Computed values

Formula & Symmetry & Case & Functional & Remark & Result \\
\hline
amorphous InGaZnO$_{4}$ generated with a cooling rate of 270 K/ps & - & Zn atom (bonded to 4 O; 3.82 Å from the defect) at an O vacancy holding one H (charge -1; as H on metal; the missing O was bonded to 2 In and 1 Ga; nearest metals Ga at 1.6 Å, In at 2.1 Å, In at 2.7 Å, Ga at 3.5 Å and Ga at 3.6 Å) & r2SCAN & not checked against measurements; a learned potential made the glass; it may ionize in a larger cell; metals trap two of the electrons, and in HSE06 such forms are almost never as stable as charge +1; without the cell's charged background, about 0.2 eV higher per unit of positive charge; with the core hole its sign may differ & initial-state zinc 1s core-electron binding energy minus its mean value in the film without defects -0.18 eV; Zn 1s BE shift (initial state only, same atom, defective minus pristine) 0.10 eV \\
amorphous WO3 with 4.1 OH per nm² (a model of tungsten's native oxide), carrying the product of O-H* + MoO2Cl2 → O-MoO2Cl* + HCl & - & reaction MoO2Cl* + H2 → (MoO2Cl·H2)* (with its H-H bond parted), cell footprint 1.46 nm² & optB88-vdW//r²SCAN+rVV10 & not checked against measurements; a spin crossing wasn't calculated; one patch of a glass that a learned potential made; the path was followed in a higher electronic state; the precursor's own reaction is doubtful & energy barrier with respect to the adsorbed state 1.77 eV; transition-state energy referenced to the reactants at infinite separation 1.73 eV \\
amorphous In-Zn-O with In:Zn = 1:1 & - & H atom (of a hydroxyl; nearest O at 1.008 and 1.60 Å; its O has Zn at 2.04 Å (which has 4 O), In at 2.21 Å (6 O), In at 2.25 Å (6 O)) at interstitial H (charge +1; as a hydroxyl; nearest metals In at 2.3 Å, Zn at 2.5 Å, In at 2.6 Å, In at 2.6 Å and In at 2.9 Å) & LAK on r²SCAN geometries & such values missed their lab check, which had only other elements; a learned potential made the glass & quadrupolar coupling C_Q(²H) 0.173 MHz; η (EFG) 0.15 \\
a-Si$_{3}$N$_{4}$ (NH$_{2}$ areal density = 4.3 nm⁻², NH areal density = 4.3 nm⁻²) & - & etch step (*N)2(*NH)Si(NH2) + HF(g) + HF(g) → (*N)(*NH)SiF(NH2) + *NH + HF(g) (HF breaking the Si-N back bond (to *N), with a second HF as the proton's relay), at the silicon atom originally bound to nitrogen at 1.71, 1.71, 1.81 and 1.85 Å, with the 1.81 Å bond being cleaved, 1.16 nm² slab model & RPBE//r²SCAN+rVV10 & not checked against measurements; a better way to the gas may need less; its edge-sharing tetrahedra may be unusually reactive; one patch of a glass that a learned potential made; one site of one small amorphous model; the surface is metastable, as it has a lower form & desorption energy E$_{des}$ of the volatile product 0.30 eV \\
[CrO$_{2}$F$_{2}$]⁰(aq) & - & tetrahedrally coordinated, S = 0 state & B3LYP-D4/C-PCM with no outer waters & - & zero-point energy 30.6 kJ mol⁻¹; coordination number of chromium 4 \\
Rh$_{5}$B$_{4}$ & No. 194 & r2SCAN-optimized geometry & LAK + Boltzmann transport with a constant mean free path & the same calculation in r2SCAN missed its lab check & effective carrier density derived from the magnitude of the averaged Hall coefficient at 295 K 2.19 ×10²² cm⁻³; Hall mobility at 295 K normalized to a 1 nm mean free path 1.81 cm² V⁻¹ s⁻¹ \\
interstitially dissolved O at the [001] symmetric tilt Σ5 (310) boundary in CsCl-type IrAl & - & 1 solute atom per 0.85 nm² & r2SCAN & not checked against measurements & Δ(2γ_int) per solute atom in the Rice-Wang model, solute in the as-cleaved position (negative = embrittling) -0.07 eV; change in work of separation per unit area (solute left in its as-cleaved position) -0.01 J/m2; free surface segregation energy of an interstitial solute relative to bulk IrAl, solute left in place on cleaving (< 0 when bound) -3.29 eV \\
Re2Al & I4/mmm & interstitial N & LAK + defect scattering theory & not checked against measurements & orientationally averaged specific residual resistivity (dilute limit) 16.9 μΩ cm per at.% \\
4H-SiC (P63mc) doped with 3.8×10²⁰ cm⁻³ Ge (0.781% of the Si sublattice) & - & neutral dopant in a periodic supercell, hexagonal site with 4 C neighbors, undoped r2SCAN lattice parameters, 3m site symmetry, without SOC & LAK on r²SCAN geometries & not checked against measurements; another form is close in energy, and other methods may prefer it & free carriers per dopant in the host bands 0.00 \\
antipolar Pbca-Hf$_{0.5}$Zr$_{0.5}$O$_{2}$ with 9.38% of the host cations replaced by cerium & - & fully relaxed Zr$_{15}$Hf$_{14}$Ce$_{3}$O$_{64}$ supercell, one special quasi-random structure & LDA & - & shortest cell edge in the pseudocubic setting 5.014 Å; intermediate edge length of the pseudocubic cell 5.061 Å; longest pseudocubic lattice parameter 5.216 Å \\
reaction TaFCl⁺(g) → TaCl⁺(g) + F(g) & - & - & ωB97M-V//ωB97X-D3(BJ) & not checked against measurements & dissociation energy (T = 0 K) 6.21 eV \\
W(110) (bare) against a-Si$_{3}$N$_{4}$ terminated by NH$_{2}$ at 4.3 per nm² and NH at 4.3 per nm² & - & initial uptake of bis(ethylbenzene)molybdenum after the inhibitor butanal (100 Pa; a layer with a one-molecule gap in each cell wherever it stays), p$_{precursor}$ = 10 Pa & transition-state theory on rev-vdW-DF2//r²SCAN+rVV10 (no better than guessing on published processes) & this method missed its lab check on sticking probabilities; first steps on ideal surfaces, not a film's selectivity; one patch of a glass that a learned potential made; the slab has a lower form; this approach missed its lab check on selectivity; uptake on Si3N4 is rough; uptake on W(110) may be too high & log10 of the W(110)/Si$_{3}$N$_{4}$ uptake rate ratio at 150 °C 17.7; log10 of the W(110)/Si$_{3}$N$_{4}$ uptake rate ratio at 250 °C 14.4; log10 of the W(110)/Si$_{3}$N$_{4}$ uptake rate ratio at 350 °C 12.1 \\
quartz (silicon dioxide) & No. 154 & F in an interstitial position paired with F in an interstitial position, charge -1, spin 1/2, about C1 symmetry, nucleus: Si with 4 O at 1.60 to 1.63 Å, 3.44 Å from the atom with the most spin & PBEsol on HSE06 geometries & this charge is never the stable one; HSE06, which gave the structure, may spread the hole too far & net spin within the atom's Voronoi cell 0.005 electrons \\
Hf$_{0.5}$Zr$_{0.5}$O$_{2}$/SiO$_{2}$ gate stack on Si(001) & - & O atom (bonded to 2 Si at 1.65 to 1.66 Å with an angle of 139°; 2.6 Å from the defect's centre; 2.9 Å into the amorphous SiO2 from the Si/SiO2 interface at the channel's upper face) at an O vacancy (charge 0; 2.2 Å into the amorphous SiO2 from the Si/SiO2 interface at the channel's upper face) in a stack & HSE06 ΔSCF & atoms' shifts narrowly missed their lab check; one small model of the interface & O 1s XPS peak shift on the binding-energy scale, measured from the mean position inside the defect-free amorphous SiO$_{2}$ covering the top of the channel -0.39 eV \\
antipolar orthorhombic (Pbca) HfO2 with La on 6.25% of the cation sites, Y on 6.25% of the cation sites and compensating vacancies on 3.12% of the O sites & - & stress-free, one quasi-random Hf28La2Y2O62 cell & PBEsol & not checked against measurements & shortest cell edge in the pseudocubic setting 5.047 Å; intermediate edge length of the pseudocubic cell 5.126 Å; longest pseudocubic lattice parameter 5.260 Å \\
Ti(N(CH3)2)2 adsorbed on Si-terminated C49-TiSi2(021) (axes a < c < b) & - & - & rev-vdW-DF2 & this method missed its lab check & reaction energy to form it from solid titanium and gaseous CH$_{4}$, NH$_{3}$ and H$_{2}$ 0.92 eV \\